DFT results

| crystal | system | theory | remark | result |
|---|---|---|---|---|
| [Mn(O₂)(H₂O)₄]⁺ dissolved in water | distorted octahedral, quintet, ligand bound by 2 O; ligand, in any protonation state: peroxide | B3LYP-D4/C-PCM with no outer waters | spin-contaminated | O-H bond distance (most positive H) 0.972 Å; zero-point vibrational energy 267.0 kJ/mol; coordination number of manganese 6 |
| [WO₂(OH)(H₂O)₃]⁺ dissolved in water | distorted octahedral, singlet | B3LYP-D4/C-PCM with no outer waters | - | O-H bond distance (most positive H) 0.974 Å; zero-point vibrational energy 247.4 kJ/mol; coordination number of tungsten 6 |
| [Si(C₆H₄O₂)₂(OH)₂]²⁻(aq) | octahedral, singlet, ligand bound by 4 phenolic O; ligand, in any protonation state: catecholate | B3LYP-D4/C-PCM with no outer waters | - | O-H bond distance (most positive H) 0.966 Å; zero-point vibrational energy 535.9 kJ/mol; coordination number of silicon 6 |
| [Sn(NH₂OH)(H₂O)₅]²⁺ dissolved in water | distorted pentagonal pyramidal, singlet, ligand bound by 1 O on N, protonated at amine N; ligand, in any protonation state: hydroxylamine | B3LYP-D4/C-PCM with no outer waters | - | O-H bond distance (most positive H) 0.972 Å; zero-point vibrational energy 427.3 kJ/mol; coordination number of tin 6 |
| aqueous [Cu(C2H3N3)(H2O)5]²⁺ | octahedral, doublet, ligand bound by 1 ring N, protonated at ring N; ligand, in any protonation state: 1,2,3-triazole | B3LYP-D4/C-PCM with no outer waters | - | O-H bond distance (most positive H) 0.973 Å; zero-point vibrational energy 481.9 kJ/mol; coordination number of copper 6 |
| aqueous [Se(OH)3]⁺ | trigonal pyramidal, singlet | B3LYP-D4/C-PCM with no outer waters | - | O-H bond distance (most positive H) 0.981 Å; zero-point vibrational energy 107.8 kJ/mol; Se–L sym. str. harmonic freq. 724 cm-1; coordination number of selenium 3 |
| [WO₂F₃(H₂O)]− in water | distorted octahedral, singlet | B3LYP-D4/C-PCM with no outer waters | - | O-H bond distance (most positive H) 0.971 Å; zero-point vibrational energy 96.0 kJ/mol; coordination number of tungsten 6 |
| [In(C₃H₂O₄)(OH)(H₂O)₃](aq) | octahedral, singlet, ligand bound by 2 carboxyl O; ligand, in any protonation state: malonate | B3LYP-D4/C-PCM with no outer waters | - | O-H bond distance (most positive H) 0.973 Å; zero-point vibrational energy 366.4 kJ/mol; coordination number of indium 6 |
| aqueous [La(HO2)(H2O)7]²⁺ | distorted capped square antiprismatic, singlet, ligand bound by 1 O and 1 OH, protonated at coordinated O; ligand, in any protonation state: peroxide | B3LYP-D4/C-PCM with no outer waters | - | O-H bond distance (most positive H) 0.970 Å; zero-point vibrational energy 471.3 kJ/mol; coordination number of lanthanum 9 |
| aqueous [Hg(C2H8N2)(H2O)3]²⁺ | distorted square pyramidal, singlet, ligand bound by 2 amine N; ligand, in any protonation state: ethylenediamine | B3LYP-D4/C-PCM with no outer waters | - | O-H bond distance (most positive H) 0.973 Å; zero-point vibrational energy 487.8 kJ/mol; coordination number of mercury 5 |
| [SbF₃(OH)₃]− in water | octahedral, singlet | B3LYP-D4/C-PCM with no outer waters | - | O-H bond distance (most positive H) 0.972 Å; zero-point vibrational energy 119.1 kJ/mol; coordination number of antimony 6 |
| aqueous [Sb(NO3)(OH)2(H2O)2] | distorted square pyramidal, singlet, ligand bound by 1 O; ligand, in any protonation state: nitrate | B3LYP-D4/C-PCM with no outer waters | - | O-H bond distance (most positive H) 0.973 Å; zero-point vibrational energy 232.4 kJ/mol; coordination number of antimony 5 |